Calculated properties

1. Al2 Ni3 (Fdd2), Co atom occupying a Ni lattice site (site 1 of 2), 1/18 substitution: BEEF-vdW (remark: doubtful: it includes the strain energy of another functional's geometry) substitution energy 0.56 eV
2. La1 Sr2 Te3 (11-20) surface (P-3m1), 9.2 Å thick film: r2SCAN density of states within about 0.2 eV of the Fermi level 0.373 states/eV per atom
3. La1 O4 Sb1 (C2/c), P atom occupying an O lattice site (4-fold site), 1/16 substitution: r2SCAN net spin moment of the cell 1 μB, largest spin moment on one atom 0.474 μB
4. Zr4SO3H4Br4 (R3m): r²SCAN+D3(BJ) volume 16.3 Å³/atom